Computed values

- Sc6FeIn2 (P-62m): r²SCAN incompressibility 68 GPa
- NiNb2O6 (C2/m): r²SCAN+U incompressibility 186 GPa
- BaGaSb3 (Cc): r²SCAN+rVV10 incompressibility 32 GPa
- Ni6ZnGa (P4/mmm): r²SCAN incompressibility 198 GPa
- Zr5Ge3 (P63/mcm): r²SCAN incompressibility 129 GPa
- NdCoGa (Pnma): r²SCAN incompressibility 71 GPa
- Pd3Te2 (Cmcm): r²SCAN incompressibility 115 GPa
- Ti5C4N (Immm): r²SCAN incompressibility 271 GPa